formula, system, method, remark, result
reaction Ru(PhEt)(chd)* → Ru(cyclo[C(CHCH3)CHCHCHCHCH])(chd)* + H* on Ru(0001) precovered with 7.5 NH per nm², "1.59 nm² cell, PhEt: ethylbenzene, chd: 1,3-cyclohexadiene", harmonic transition-state theory on optB88-vdW//rev-vdW-DF2, "the same calculation in rev-vdW-DF2 missed its lab check on clean surfaces' barriers; may be too fast, as any rise to the separated fragments isn't counted", log10 of the forward rate constant in s⁻¹ (200 °C) 4.8; log10 of the forward rate constant in s⁻¹ (300 °C) 6.1; log10 of the forward rate constant in s⁻¹ (400 °C) 7.1
the reaction IrH(PF3)* → IrH* + PF3* on Ir(111), -, harmonic transition-state theory on r2SCAN+rVV10//rev-vdW-DF2, the same calculation in rev-vdW-DF2 missed its lab check on barriers; an earlier saddle may be higher, "log10 of the forward rate constant in s⁻¹ (200 °C) 5.4; log10 of the forward rate constant in s⁻¹ (300 °C) 6.6; log10 of the forward rate constant in s⁻¹ (400 °C) 7.5; log10 of the backward rate constant in s⁻¹ (300 °C, per site at unit coverages) 5.9"
RhH(PF3)* dissociation into RhH* and PF3* on Rh(111), -, harmonic transition-state theory on r2SCAN+rVV10//rev-vdW-DF2, the same calculation in rev-vdW-DF2 missed its lab check on barriers; a ligand is bound by another atom than usual; the slab's lower magnetic state isn't used, log10 of the forward rate constant in s⁻¹ (200 °C) 11.0; log10 of the forward rate constant in s⁻¹ (300 °C) 11.4; log10 of the forward rate constant in s⁻¹ (400 °C) 11.7
the reaction Mo(C6H6)* + O* → Mo(cyclo[CCHCHCHCHCH])* + OH* on Mo(111), -, harmonic transition-state theory on r2SCAN+rVV10//rev-vdW-DF2, the same calculation in rev-vdW-DF2 missed its lab check on barriers, "log10 of the forward rate constant in s⁻¹ (200 °C, per site at unit coverages) 0.8; log10 of the forward rate constant in s⁻¹ (300 °C, per site at unit coverages) 2.8; log10 of the forward rate constant in s⁻¹ (400 °C, per site at unit coverages) 4.2; log10 of the backward rate constant in s⁻¹ (300 °C, per site at unit coverages) 6.0"